Simulation summary

amorphous In-Ga-Zn oxide (In:Ga:Zn = 1:3:6), O atom (bonded to 2 In and 2 Zn at 2.03 to 2.16 Å), defect-free, quenched sample 6 by LAK on r²SCAN geometries (remark: such values missed their lab check; a learned potential made the glass; the sign means little, as η is near 1) => ¹⁷O QCC (C_Q) 3.00 MHz
(0001) surface of fluorinated α-Al2O3, 10.2 F atoms/nm², reaction Al(OH)2* + F* → Al vacancy + AlF(OH)2(g) at a top Al atom (originally bonded to 3 F and 3 O), 1.37 nm² supercell with the surface rebuilt by r²SCAN+rVV10 (remark: not checked against measurements; the surface has many rebuilt forms, and lower ones may exist) => ΔE_des of the etch product 5.82 eV
a-Ga-Zn-O (cation ratio Ga:Zn = 1:5), Zn atom (bonded to 4 O at 1.92 to 2.06 Å), pristine, quenched model 4 by LAK on r²SCAN geometries (remark: such values missed their lab check; a learned potential made the glass) => ⁶⁷Zn quadrupolar coupling constant C_Q -13.6 MHz
amorphous oxide with a metal composition of In:Ga:Zn = 3:1:2, In atom (bonded to 6 O; 3.62 Å from the defect) at an O vacancy (charge 0; the missing O was bonded to 3 In and 1 Ga; nearest metals In at 1.5 Å, Ga at 1.8 Å, In at 2.3 Å, In at 2.4 Å and Zn at 3.0 Å) by HSE06 on r²SCAN geometries (remark: such values missed their lab check, which had only other elements; a learned potential made the glass; it may ionize in a larger cell) => quadrupole coupling constant C_Q of ¹¹⁵In 236 MHz
gold (Fm-3m, #225), interstitial F at the 1/2⟨110⟩ 60° dislocation, slip vector 1/2⟨110⟩ on (111), line sense along ⟨110⟩, one defect per 8.7 Å of dislocation length by GGA-PBEsol => dNN(F) at the dislocation core 2.24 angstrom, Löwdin Q(F), core site -0.62 e, distance from the dislocation core center to the most stable site 2.9 angstrom, ΔV/V (Voronoi) of its most favorable site in the clean core 2.9 %
A-type lanthana, Al–vacancy complex (Al_La–V_O), charge -1, spin 1/2, on the O site with 4 La at a mean 2.39 Å, about Cs symmetry, nucleus: La with 6 O at 2.38 to 2.84 Å, with the most spin, mean of 2 alike by r²SCAN on HSE06 geometries => integrated spin magnetization in the atom's Voronoi volume 0.172 electrons
gaseous BF2Cl, name: chlorodifluoroborane by binary-encounter-Bethe (BEB) theory on G0W0 levels//ωB97X-D3(BJ) (remark: this method missed its lab check) => maximum total electron-impact ionization cross section 6.65 Å²
amorphous SiO2 with 4.1 OH per nm², Cl atom (bonded to Nb; Cl-Nb 2.26 Å) of intact adsorbed NbCl5, coverage 0.69 per nm² by r²SCAN ΔSCF on r²SCAN+rVV10 geometries (remark: not checked against measurements; one small patch, and a learned potential made the glass; the surface is metastable, as it has a lower form) => Cl 2p3/2 chemical shift referenced to gas-phase NbCl5, mean of 5 Cl bonded to Nb -0.78 eV, initial-state part of the Cl 2p3/2 BE shift, referenced to Cl bonded to Nb in gaseous NbCl5, mean over 5 such atoms -0.14 eV, final-state relaxation contribution to the Cl 2p3/2 core-level binding-energy shift vs. gaseous NbCl5 (Cl bonded to Nb, mean over 5 such atoms) -0.64 eV